{"compound": "LaSbO4", "space_group": "Pbcn, orthorhombic", "system": "(010)-oriented surface, d_slab = 19.4 Å", "method": "r²SCAN", "electron affinity [eV]": 2.00}
{"compound": "MgCd3I8", "system": "sheet", "method": "GGA-PBE", "electron affinity [eV]": 4.01}
{"compound": "4H-SnS2", "space_group": "P6_3mc, hexagonal", "system": "two-dimensional (2D) nanosheet, 4-layer slab", "expt.": "SnS2 (P-3m1): electron affinity 4.16 eV (single crystal, 300 K, slight surface contamination, possible band bending, XPS and IPES)", "method": "PBEsol+D3", "remark": "doubtful", "electron affinity [eV]": 5.39}
{"compound": "Cs2GeI6", "space_group": "Fm-3m, cubic", "system": "(111)-oriented surface, d_slab = 6.5 Å", "method": "r²SCAN", "electron affinity [eV]": 5.64}
{"compound": "4H-Ge", "system": "(10-10)-oriented surface, slab thickness 6.9 Å, H-passivated", "method": "HSE", "electron affinity [eV]": 3.16}
{"compound": "quartz (SiO2)", "space_group": "P3_221, trigonal", "system": "(0001)-oriented surface, d_slab = 7.3 Å", "expt.": "SiO2 (amorphous): electron affinity 0.9 eV (300 K, approximate)", "method": "r²SCAN+rVV10", "electron affinity [eV]": 4.86}
{"compound": "half-Heusler LiZnP", "system": "(110)-oriented surface, d_slab = 10.2 Å", "method": "PBE0@PBE", "electron affinity [eV]": 2.40}
{"compound": "Si2N2O", "space_group": "Cmc2_1, orthorhombic", "system": "(010)-oriented surface, d_slab = 11.0 Å", "method": "HSEsol", "electron affinity [eV]": 3.01}